Simulation summary

Within HSE06, the Al-vacancy pair (Al$_{\mathrm{Si}}$–Vac$_{\mathrm{C}}$) in 4H-silicon carbide (P6$_3$mc, #186) (4H polytype, charge -2, spin 1/2, on the hexagonal site of Si and the quasi-cubic site of C, about Cs symmetry, nucleus: C with 4 Si at 1.85 to 1.90 Å, 1.9 Å from the atom with the most spin, mean of 2 alike) is found to have an isotropic ¹³C hyperfine coupling a of 5.74 MHz, an axial ¹³C hyperfine coupling b (A∥ = a + 2b) of 1.65 MHz, a net spin on the atom (in its Voronoi cell) of 0.015 electrons, a net s spin on the atom (in its PAW sphere) of 0.001 electrons and a net p spin on the atom (in its PAW sphere) of 0.005 electrons.
Interstitial H in C (Fd-3m) (charge 0, spin 1/2, about D3d symmetry, nucleus: C with 1 H at 1.13 Å and 3 C at 1.48 to 1.49 Å, with the most spin, mean of 2 alike) was studied in DD-PBE0 on HSE06 geometries, where its isotropic ¹³C hyperfine coupling a equals 119 MHz, its axial ¹³C hyperfine coupling b (A∥ = a + 2b) equals 51.1 MHz and its net spin on the atom (in its Voronoi cell) equals 0.332 electrons.